Formula, Space group, System, Method, Remark, Result
o-hafnia, Pca2_1, "nearest-neighbor V_O–Ti_Hf pair, charge -1, spin 1/2, on the O site with 4 Hf at a mean 2.18 Å, about C1 symmetry, nucleus: O with 3 Hf at 2.09 to 2.25 Å and 1 Ti at 2.13 Å, 2.13 Å from the atom with the most spin", r2SCAN on HSE06 geometries, the electron may be partly the host's own, e²qQ/h for ¹⁷O -1.21 MHz; spin density integrated over the atom's Voronoi cell 0.029 electrons
hafnium orthosilicate, I4_1/amd, "nearest-neighbor V_O–Ti_Hf pair, charge +1, spin 1/2, about Cs symmetry, nucleus: O with 1 Si at 1.62 Å, 1 Ti at 2.07 Å and 1 Hf at 2.29 Å, 2.07 Å from the atom with the most spin, mean of 2 alike", r2SCAN on HSE06 geometries, "the sign means little, as η is near 1", e²qQ/h for ¹⁷O -2.89 MHz
beta-Ga2O3, C2/m, "Fe on Ga's site next to In on Ga's site, charge 0, spin 5/2, on the Ga site with 6 O at a mean 2.00 Å and the Ga site with 6 O at a mean 2.00 Å, about C1 symmetry, nucleus: O with 1 Ga at 1.82 Å, 1 Fe at 1.94 Å and 1 In at 2.10 Å, 1.94 Å from the atom with the most spin", r2SCAN on HSE06 geometries, -, e²qQ/h for ¹⁷O 3.66 MHz; spin density integrated over the atom's Voronoi cell 0.160 electrons
bixbyite yttria, -, "nearest-neighbor V_O–Hf_Y pair, charge 0, spin 1/2, on the Y site with 6 O at a mean 2.28 Å, about C1 symmetry, nucleus: O with 4 Y at 2.23 to 2.26 Å, 2.24 Å from the atom with the most spin", r2SCAN on HSE06 geometries, -, e²qQ/h for ¹⁷O -0.78 MHz; spin density integrated over the atom's Voronoi cell 0.055 electrons
monoclinic zirconium dioxide, -, "nearest-neighbor Si_Zr–N_O pair, charge 0, spin 1/2, on the O site with 4 Zr at a mean 2.21 Å, about C1 symmetry, nucleus: O with 1 Si at 1.65 Å and 2 Zr at 2.09 to 2.19 Å, 2.66 Å from the atom with the most spin", r2SCAN on HSE06 geometries, this charge is never the stable one, e²qQ/h for ¹⁷O -2.28 MHz; spin density integrated over the atom's Voronoi cell 0.022 electrons
sapphire (aluminum oxide), -, "nearest-neighbor N_O–F_O pair, charge -1, spin 1/2, about C1 symmetry, nucleus: O with 4 Al at 1.86 to 1.90 Å, 1.87 Å from the atom with the most spin", HSE, "this charge is never the stable one; the sign means little, as η is near 1", e²qQ/h for ¹⁷O -1.96 MHz; asymmetry parameter of the electric-field-gradient (EFG) tensor 0.99
anatase titania, I4_1/amd, "nearest-neighbor Y_Ti–Y_Ti pair, charge -1, spin 1/2, about C1 symmetry, nucleus: O with 3 Ti at 1.91 to 1.99 Å, 2.6 Å from the atom with the most spin", r2SCAN on HSE06 geometries, "the sign means little, as η is near 1", e²qQ/h for ¹⁷O 1.07 MHz
α-quartz GeO2, P3121, "S on O's site, charge +1, spin 1/2, about C1 symmetry, nucleus: O with 2 Ge at 1.75 to 1.76 Å, 2.94 Å from the atom with the most spin", r2SCAN on HSE06 geometries, "a lower, rearranged state exists", e²qQ/h for ¹⁷O -6.90 MHz; spin density integrated over the atom's Voronoi cell 0.049 electrons
ordered Hf0.5Zr0.5O2, Pc, "nearest-neighbor La_Zr–C_O pair, polar orthorhombic phase, Hf and Zr in alternate (001) planes, charge 0, spin 1/2, on the O site with 1 Hf and 2 Zr at a mean 2.11 Å, about C1 symmetry, nucleus: O with 2 Zr at 2.00 to 2.20 Å and 1 Hf at 2.10 Å, 2.85 Å from the atom with the most spin", r2SCAN on HSE06 geometries, -, e²qQ/h for ¹⁷O 0.91 MHz; spin density integrated over the atom's Voronoi cell 0.026 electrons
magnesia, Fm-3m, "nearest-neighbor Ti_Mg–Ga_Mg pair, charge -1, spin 1, about C2v symmetry, nucleus: O with 5 Mg at 2.08 to 2.12 Å and 1 Ti at 2.28 Å, 2.28 Å from the atom with the most spin, mean of 2 alike", r2SCAN on HSE06 geometries, -, e²qQ/h for ¹⁷O -0.47 MHz; spin density integrated over the atom's Voronoi cell 0.020 electrons